DFT results

When CoNb2 in P-3m1, trigonal (-3% biaxial strain in the (0001) plane, other dimensions held) is calculated with GGA-PBEsol, the average nearest-neighbor distance is 2.617 Å, the minimum first-shell distance around Nb is 2.612 Å and the maximum distance from Nb to its first-shell neighbors is 3.104 Å.
We ran GGA-PBEsol on MnLa2KO5 in Immm, orthorhombic (spins up-up-down) and found that its average nearest-neighbor distance is 2.229 Å.
We ran HSE on elpasolite BiAgCs2Cl6 (-2.25% biaxial strain in the (001) plane, other dimensions held) and found that its average nearest-neighbor distance is 2.883 Å, its minimum first-shell distance around Ag is 2.648 Å and its maximum distance from Ag to its first-shell neighbors is 2.755 Å.
We ran HSE on HgCu2SiS2TeSe in P1, triclinic (-4.5% biaxial strain in the (001) plane, other dimensions held) and found that its average nearest-neighbor distance is 2.257 Å, its minimum first-shell distance around Te is 2.454 Å and its maximum distance from Te to its first-shell neighbors is 2.676 Å.
When InTi2Te4 in P2/m, monoclinic (on the lattice of Zr2InTe4) is calculated with r²SCAN, the average nearest-neighbor distance is 2.922 Å and the average Ti-site bond length (6 nearest neighbors) is 2.834 Å.
We ran r²SCAN on Ga2MgO4 in Pnma, orthorhombic (+2.25% shear strain between [100] and [010]) and found that its average nearest-neighbor distance is 1.973 Å, its minimum first-shell distance around O is 1.908 Å and its maximum distance from O to its first-shell neighbors is 2.343 Å.
We ran GGA-PBEsol on D019 Fe3Ga in P63/mmc (spins 120° order) and found that its average nearest-neighbor distance is 2.469 Å.
We ran GGA-PBEsol on CrGeAl2 in I4/mmm (+5.4% shear strain between [100] and [001]) and found that its average nearest-neighbor distance is 2.642 Å, its minimum first-shell distance around Al is 2.633 Å and its maximum distance from Al to its first-shell neighbors is 2.848 Å.
We ran HSE06+D3 on C3H9ClSi in P2_1/m, monoclinic (+3.6% shear strain between [001] and [010]) and found that its average nearest-neighbor distance is 1.218 Å, its minimum first-shell distance around H is 1.090 Å and its maximum distance from H to its first-shell neighbors is 1.093 Å.
We ran GGA-PBEsol on PdCo2Fe5 in I-4m2, tetragonal and found that its average nearest-neighbor distance is 2.436 Å, its cell length a is 3.980 Å and its unit-cell edge length c is 11.69 Å.
We ran r²SCAN on Ti3AlC2 in P63/mmc (+3% shear strain between [1-100] and [0001]) and found that its average nearest-neighbor distance is 2.212 Å, its minimum first-shell distance around Al is 2.838 Å and its maximum distance from Al to its first-shell neighbors is 3.069 Å.
When Be4RbAs3 in P4/mmm, tetragonal (on the lattice of CsBe4As3) is calculated with GGA-PBEsol, the average nearest-neighbor distance is 2.446 Å and the average Rb-site bond length (20 nearest neighbors) is 3.839 Å.
When CdZnFr2As2 in P-6m2, hexagonal (+1.5% biaxial strain in the (0001) plane, other dimensions held) is calculated with r²SCAN, the average nearest-neighbor distance is 3.053 Å, the minimum first-shell distance around Fr is 3.952 Å and the maximum distance from Fr to its first-shell neighbors is 4.508 Å.
When GaMo in I4_1/amd, tetragonal (on the lattice of CrGa) is calculated with GGA-PBEsol, the average nearest-neighbor distance is 2.434 Å and the average Mo-site bond length (9 nearest neighbors) is 2.696 Å.
When Cu3Ni4Co in P2/m, monoclinic (+2% biaxial strain in the (001) plane, other dimensions held) is calculated with GGA-PBEsol, the average nearest-neighbor distance is 2.462 Å, the minimum first-shell distance around Co is 2.431 Å and the maximum distance from Co to its first-shell neighbors is 2.526 Å.
We ran r²SCAN on Ti2Sc3N4 in R-3m, rhombohedral (on the lattice of Sc3Zr2N4) and found that its average nearest-neighbor distance is 2.225 Å and its average Ti-site bond length (6 nearest neighbors) is 2.224 Å.